Calculated properties

Formula & Symmetry & Case & Method & Remark & Result \\
\hline
borophosphosilicate glass (Si$_{28}$B$_{6}$P$_{4}$O$_{75}$, B:P:Si = 3:2:14) & - & reaction Si-O + H2 → Si-H + H-O of one molecule with one Si-O bond, at one 1.62 Å bond picked for a low product, with the attacked Si bonded to 4 O, and the leaving O to 1 B and 1 Si at an angle of 121° to the bond, with the molecule beside it, before it reacts & r²SCAN+rVV10 & the glass is a bond-switching model; other bonds change too & Bader charge of the attacked Si 3.27 e; Bader charge of the leaving O -1.61 e; Bader charge of the molecule's attacking H -0.03 e; Bader charge of the transferred H 0.04 e \\
AlCl3 adsorbed on chlorinated monoclinic HfO2(-111), with 2.3 terminal Cl and 6.9 bridging Cl per nm² & - & coverage 0.76 per nm², intact & rev-vdW-DF2//r²SCAN+rVV10 & not checked against measurements; counts from the monomer, though the vapour can be largely dimers & adsorption energy (negative if bound) -0.88 eV \\
amorphous In-Zn mixed oxide with a molar In-to-Zn ratio of 1:1 & - & O atom (bonded to 3 In and 1 Zn; 2.85 Å from the defect) at interstitial H (charge -1; as H on metal; nearest metals In at 1.7 Å, In at 1.9 Å, In at 2.7 Å, In at 2.8 Å and In at 3.4 Å) & r²SCAN & not checked against measurements; a learned potential made the glass; usually not the lowest form at this charge; without the cell's charged background, about 0.2 eV higher per unit of positive charge; with the core hole its sign may differ & initial-state O 1s binding-energy shift (relative to its element's mean in the defect-free film) 0.08 eV; initial-state O 1s binding-energy shift (relative to the same atom without the defect) -0.04 eV \\
a-InGaZnO$_{4}$ (cooling rate 3 K/ps) & - & O atom (bonded to 2 In and 1 Ga; to 2 In, 1 Ga and 1 Zn without the defect; 2.49 Å from the defect) at an O vacancy (charge +2; the missing O was bonded to 1 In, 2 Ga and 1 Zn; nearest metals In at 2.2 Å, Zn at 2.4 Å, Ga at 2.5 Å, Ga at 2.8 Å and In at 3.1 Å) & r²SCAN & not checked against measurements; a learned potential made the glass; without the cell's charged background, about 0.2 eV higher per unit of positive charge; with the core hole its sign may differ & initial-state O 1s binding-energy shift (relative to its element's mean in the defect-free film) 0.24 eV; initial-state O 1s binding-energy shift (relative to the same atom without the defect) 0.46 eV \\
alpha-quartz silicon dioxide & - & Pt substituting for Si, charge 0, spin 1, about C2 symmetry, nucleus: Pt with 4 O at 1.87 to 1.89 Å, part of the defect and with the most spin & HSE06 & transition-metal guests' couplings missed their lab check; much of the isotropic part may be the PAW potential's error; the orbital term is left out, and may be large & isotropic ¹⁹⁵Pt hyperfine coupling a -647 MHz \\
Kr–Pb pair (neutral atoms, isolated) & - & lowest-energy electronic state found & scalar-relativistic r²SCAN & - & highest occupied orbital energy (1.4 Å apart) -3.57 eV; highest occupied orbital energy (1.5 Å apart) -3.56 eV; highest occupied orbital energy (1.6 Å apart) -3.54 eV; highest occupied orbital energy (1.8 Å apart) -3.54 eV; highest occupied orbital energy (2 Å apart) -3.59 eV; highest occupied orbital energy (2.2 Å apart) -3.67 eV \\
cyclo[CH(SiI2)CHCHCHCH] adsorbed on Co/Si-terminated CoSi(100) & - & - & rev-vdW-DF2 & a bond is so stretched that an adsorbate may be little more than its pieces & net Bader charge on the adsorbate -0.75 e; work function change on adsorption (one adsorbate per 1.17 nm²) -0.44 eV; highest harmonic wavenumber of the adsorbate 3088 cm-1 \\
non-crystalline In–Ga–Zn oxide with [In]:[Ga]:[Zn] = 1:3:6 & - & O atom (bonded to 1 In, 1 Ga and 1 Zn; 3.59 Å from the defect) at interstitial H (charge -1; as a hydroxyl; nearest metals Zn at 2.5 Å, Ga at 2.5 Å, In at 2.6 Å, Zn at 2.6 Å and Zn at 2.9 Å) & r²SCAN & such values missed their lab check; a learned potential made the glass; metals trap two of the electrons, and in HSE06 such forms are almost never as stable as charge +1; includes a lasting rearrangement of the glass & quadrupole coupling C_Q of ¹⁷O 4.28 MHz; field-gradient asymmetry η 0.25 \\
amorphous indium gallium zinc oxide (In:Ga:Zn = 1:2:1 in atomic ratio) with interstitial oxygen & - & at a site where it rests at charge 0 as a peroxide ion, with O bonded to In at 2.14 Å, In at 2.20 Å, and O bonded to Zn at 2.01 Å, Zn at 2.21 Å, In at 2.25 Å, Fermi level at the conduction band minimum, against ½O2 & DD-PBE0 & a learned potential made the glass; not checked against measurements, and a related check on crystals missed; one site in one model & formation energy (charge 0) 0.63 eV; formation energy (charge -2) -1.89 eV \\
amorphous Al2O3 with 7.2 OH per nm² & - & reaction C3H9OSi* + H2 → C3H10OSi + H* at a full inhibitor layer of hexamethyldisilazane (bound by SiMe3(NHSiMe3) + H* → SiC3H9* + SiC3H11N; 2.7 per nm²), 1.11 nm² cell & HSE06-D3(BJ)//r²SCAN+rVV10 & r2SCAN+rVV10 missed its lab check on layers' densities and losses; one patch of a glass that a learned potential made; the slab has a lower form & activation barrier (from the adsorbed state) 1.59 eV; transition-state energy (relative to the separated reactants) 1.52 eV; reaction energy (from the separated reactants to the adsorbed products) 0.87 eV; reaction energy (from the separated reactants to the separated products) 2.22 eV; desorption energy of the gaseous product 1.35 eV \\
molybdenum & Im-3m & Y on Mo's site at the coherent twin boundary on (112) & RPBE on r²SCAN geometries & not checked against measurements & segregation energy (on the site nearest the fault plane, negative if bound) -0.181 eV; segregation energy (on the lowest site near the fault, negative if bound) -0.181 eV \\
silicon & - & complex of interstitial H and a substitutional Zn dopant, spin magnetic moments of 1 and 0 μB in charge states 0 and -1, respectively & HSE06 & such energies were too low in their lab check & vertical emission energy if radiative (electron capture at charge 0) 0.72 eV; vertical photoionization energy (hole release from charge 0) 0.42 eV \\